When a (100)-oriented surface of Ga2AlSbAs2 in #119 (6.2-Å-thick slab) is calculated with optB88-vdW, the E_vac − E_CBM is 4.85 eV.